Computed values

crystal	case	functional	remark	initial-state Zn 1s core-level binding energy shift relative to the Zn average in the defect-free film [eV]	initial-state chemical shift of the Zn 1s XPS binding energy from the same atom's defect-free value [eV]
amorphous InGaZnO4 of low density (5.24 g/cm³)	Zn atom (bonded to 4 O; 3.04 Å from the defect) at interstitial H (charge -1; as a hydroxyl; nearest metals Zn at 2.5 Å, In at 2.7 Å, In at 2.9 Å, Zn at 3.0 Å and In at 3.4 Å)	DFT (r2SCAN)	not checked against measurements; a learned potential made the glass; the structure isn't a minimum in HSE06; it may ionize in a larger cell; metals trap two of the electrons, and in HSE06 such forms are almost never as stable as charge +1; without the cell's charged background, about 0.2 eV higher per unit of positive charge; with the core hole its sign may differ	0.17	-0.10